formula  space group  method  m_orb(Mn) for M ∥ c [μB]  Mn orbital moment for magnetization along [110] [μB]
tetragonal Mn2Tl3Cl7  I4/mmm  r²SCAN + spin-orbit coupling  0.005  0.005